Simulation summary

formula	symmetry	system	method	change of net moment [μB]
orthorhombic barium nickel fluoride	Cmc2$_1$	neutral barium vacancy, Ba-rich limit	r2SCAN+U	0.0